Crystal, System, Method, Remark, Result
elementary step CHCHCHCHC* + O* → CHCCHCHC* + OH* on Ni(111), -, rev-vdW-DF2, a much lower path may exist, "breaking C-H bond distance at the TS 1.33 angstrom; H-O bond length in the transition state (forming bond) 1.38 angstrom; ν_imag of the transition state (magnitude, slab frozen) 1167 1/cm; net atomic Bader charges summed over the adsorbate in the transition state -1.49 e; ZPVE correction to the forward barrier height -0.18 eV"
CH2CCH2(a) → CH2CCH(a) + H(a) on the Cu(111) facet, -, rev-vdW-DF2, -, "breaking C-H bond distance at the TS 1.61 angstrom; ν_imag of the transition state (magnitude, slab frozen) 1063 1/cm; net atomic Bader charges summed over the adsorbate in the transition state -0.59 e; ZPVE correction to the forward barrier height -0.18 eV"
the reaction cyclo[CH(O)CHCH2CH2CHCH]* → cyclo[CH(O)CHCH2CHCHCH]* + H* on Ir(211), -, rev-vdW-DF2, -, "breaking C-H bond distance at the TS 1.40 angstrom; ν_imag of the transition state (magnitude, slab frozen) 633 1/cm; net atomic Bader charges summed over the adsorbate in the transition state -0.50 e; ZPVE correction to the forward barrier height -0.15 eV"
"surface reaction CH3NCH2_ads → CH3NCH_ads + H_ads on RhAl(110), Al/Rh termination", -, rev-vdW-DF2, -, "breaking C-H bond distance at the TS 1.54 angstrom; ν_imag of the transition state (magnitude, slab frozen) 716 1/cm; net atomic Bader charges summed over the adsorbate in the transition state -0.67 e; ZPVE correction to the forward barrier height -0.13 eV"
the reaction CH3C(CH)CH2* + O* → CH2C(CH)CH2* + OH* on Ru(10-15), -, rev-vdW-DF2, -, "breaking C-H bond distance at the TS 1.49 angstrom; H-O bond length in the transition state (forming bond) 1.33 angstrom; ν_imag of the transition state (magnitude, slab frozen) 1486 1/cm; net atomic Bader charges summed over the adsorbate in the transition state -1.34 e; ZPVE correction to the forward barrier height -0.16 eV"
elementary step CH3NC* + O* → CH2NC* + OH* on W(110), -, rev-vdW-DF2, -, "breaking C-H bond distance at the TS 1.67 angstrom; H-O bond length in the transition state (forming bond) 1.08 angstrom; ν_imag of the transition state (magnitude, slab frozen) 527 1/cm; net atomic Bader charges summed over the adsorbate in the transition state -1.82 e; ZPVE correction to the forward barrier height -0.11 eV"
decomposition of surface-bound HCOOH to surface-bound COOH and H on Rh(111) with 6.0 coadsorbed CO per nm², in-plane cell area 1.01 nm², rev-vdW-DF2, -, "breaking C-H bond distance at the TS 1.26 angstrom; ν_imag of the transition state (magnitude, slab frozen) 146 1/cm; net atomic Bader charges summed over the adsorbate in the transition state -0.07 e; ZPVE correction to the forward barrier height -0.12 eV"
CH3CHCH2(a) → CH3CHCH(a) + H(a) on the Mo(111) facet, -, rev-vdW-DF2, -, "breaking C-H bond distance at the TS 1.66 angstrom; ν_imag of the transition state (magnitude, slab frozen) 1063 1/cm; net atomic Bader charges summed over the adsorbate in the transition state -0.92 e; ZPVE correction to the forward barrier height -0.16 eV"
the reaction CH3N* → CH2N* + H* on Al/Ni-terminated NiAl(110), -, rev-vdW-DF2, -, "breaking C-H bond distance at the TS 1.63 angstrom; ν_imag of the transition state (magnitude, slab frozen) 783 1/cm; net atomic Bader charges summed over the adsorbate in the transition state -1.35 e; ZPVE correction to the forward barrier height -0.15 eV"
the reaction C2H4* → CH2CH* + H* on Al-terminated γ-TiAl(110), -, rev-vdW-DF2, -, "breaking C-H bond distance at the TS 1.51 angstrom; ν_imag of the transition state (magnitude, slab frozen) 1062 1/cm; net atomic Bader charges summed over the adsorbate in the transition state -1.98 e; ZPVE correction to the forward barrier height -0.14 eV"
reaction Mo((CH3)3CN)2* → Mo(CH3C(CH2)(CH3)N)((CH3)3CN)* + H* on Si-terminated hexagonal MoSi2(10-11), -, rev-vdW-DF2, -, "breaking C-H bond distance at the TS 1.44 angstrom; ν_imag of the transition state (magnitude, slab frozen) 1342 1/cm; net atomic Bader charges summed over the adsorbate in the transition state -1.96 e; ZPVE correction to the forward barrier height -0.19 eV"
surface reaction CH3CHC* → CH2CHC* + H* on the Ni-terminated δ-Ni2Si(100) surface (axes b < a < c), -, rev-vdW-DF2, -, "breaking C-H bond distance at the TS 1.74 angstrom; ν_imag of the transition state (magnitude, slab frozen) 721 1/cm; net atomic Bader charges summed over the adsorbate in the transition state -1.03 e; ZPVE correction to the forward barrier height -0.13 eV"
reaction dmap* → CH3N(CH3)CHCH(CH3)O* + H* on Si-terminated NiSi2(111), dmap: 1-dimethylamino-2-propoxide, rev-vdW-DF2, "the barrier may be too low, as DFT didn't follow the whole path", "breaking C-H bond distance at the TS 2.03 angstrom; ν_imag of the transition state (magnitude, slab frozen) 48 1/cm; net atomic Bader charges summed over the adsorbate in the transition state -0.87 e; ZPVE correction to the forward barrier height -0.19 eV"
"surface reaction CH3CH_ads → CH3C_ads + H_ads on CoAl(110), Al/Co termination", -, rev-vdW-DF2, -, "breaking C-H bond distance at the TS 1.40 angstrom; ν_imag of the transition state (magnitude, slab frozen) 278 1/cm; net atomic Bader charges summed over the adsorbate in the transition state -0.66 e; ZPVE correction to the forward barrier height -0.04 eV"
the reaction CH3C(CH2)NH2* → CH2C(CH2)NH2* + H* on Si-terminated CoSi2(111), -, rev-vdW-DF2, -, "breaking C-H bond distance at the TS 1.64 angstrom; ν_imag of the transition state (magnitude, slab frozen) 979 1/cm; net atomic Bader charges summed over the adsorbate in the transition state -0.40 e; ZPVE correction to the forward barrier height -0.20 eV"
the reaction CH3CH2CH2* → CH3CHCH2* + H* on Ru/Si-terminated CsCl-type RuSi(110), -, rev-vdW-DF2, -, "breaking C-H bond distance at the TS 1.57 angstrom; ν_imag of the transition state (magnitude, slab frozen) 691 1/cm; net atomic Bader charges summed over the adsorbate in the transition state -0.11 e; ZPVE correction to the forward barrier height -0.12 eV"